Calculated properties

Ba4AsS3 (Pm-3m), biaxial ε∥ = +3.6%, (111) plane
functional: LDA
calculated band gap: 0.00 eV

TiCo (Pm-3m), +2% biaxial strain in the (110) plane
functional: PBEsol+DMFT
calculated band gap: 0.00 eV
lab value: unstrained TiCo (Pm-3m): band gap 0 eV (a metal, no gap)

AlInPbF6 (P312)
functional: r2SCAN
calculated band gap: 3.36 eV

Zr3S2Se2Te2 (P3m1)
functional: TM
calculated band gap: 0.00 eV